Computed values

- Cr1 Fe1 Mn2 Ta2 (space group C2/m): PBEsol+DMFT maximum dynamically screened moment of a d shell in the paramagnetic state 0.879 Bohr magnetons, maximum equal-time d-shell moment 2.211 Bohr magnetons, m*/m_band 1.711
- Ba1 Ni2 Si1 (space group R-3m): PBEsol+DMFT maximum dynamically screened moment of a d shell in the paramagnetic state 0.068 Bohr magnetons, maximum equal-time d-shell moment 0.948 Bohr magnetons, m*/m_band 1.220
- Ta2NbIn (space group P4/mmm): PBEsol+DMFT maximum dynamically screened moment of a d shell in the paramagnetic state 0.020 Bohr magnetons, maximum equal-time d-shell moment 1.673 Bohr magnetons, m*/m_band 1.018
- Ge1 N2 Si1 V4 (space group P-6m2): PBEsol+DMFT maximum dynamically screened moment of a d shell in the paramagnetic state 0.316 Bohr magnetons, maximum equal-time d-shell moment 1.843 Bohr magnetons, m*/m_band 1.325
- TaTiC2 (space group P4/mmm): PBEsol+DMFT maximum dynamically screened moment of a d shell in the paramagnetic state 0.043 Bohr magnetons, maximum equal-time d-shell moment 1.500 Bohr magnetons, m*/m_band 1.041
- TaV3Pt4Al4 (space group P-43m): PBEsol+DMFT maximum dynamically screened moment of a d shell in the paramagnetic state 0.117 Bohr magnetons, maximum equal-time d-shell moment 1.940 Bohr magnetons
- Ge2 La1 Mn1 Pd1 (space group I-4m2): PBEsol+DMFT maximum dynamically screened moment of a d shell in the paramagnetic state 3.326 Bohr magnetons, maximum equal-time d-shell moment 3.519 Bohr magnetons
- Ge2 Hf2 Ni1 Pt1 (space group P-4m2): PBEsol+DMFT maximum dynamically screened moment of a d shell in the paramagnetic state 0.000 Bohr magnetons, maximum equal-time d-shell moment 1.020 Bohr magnetons
- Fe1 Y3 Zn2 (space group P4/mmm): PBEsol+DMFT maximum dynamically screened moment of a d shell in the paramagnetic state 1.047 Bohr magnetons, maximum equal-time d-shell moment 1.966 Bohr magnetons, m*/m_band 1.500
- Co1 Ga1 Sn1 (space group F-43m): PBEsol+DMFT maximum dynamically screened moment of a d shell in the paramagnetic state 0.151 Bohr magnetons, maximum equal-time d-shell moment 1.338 Bohr magnetons, m*/m_band 1.295
- Al1 Ti1 Zn1 (space group P-6m2): PBEsol+DMFT maximum dynamically screened moment of a d shell in the paramagnetic state 0.172 Bohr magnetons, maximum equal-time d-shell moment 1.715 Bohr magnetons, m*/m_band 1.205
- Si1 V3 (space group P4/mmm): PBEsol+DMFT maximum dynamically screened moment of a d shell in the paramagnetic state 0.238 Bohr magnetons, maximum equal-time d-shell moment 1.884 Bohr magnetons, m*/m_band 1.282